With r²SCAN, we obtain for Si solute at the Σ9 (221)[1-10] STGB in fcc Rh (substituting for Rh, 2.31 solute atoms per nm²) a minimum Si-Rh internuclear distance of 2.34 Å, a q_Bader(Si solute) of 0.93 e and a Δδ_n (normal expansion, relative to clean GB) of -0.10 Å.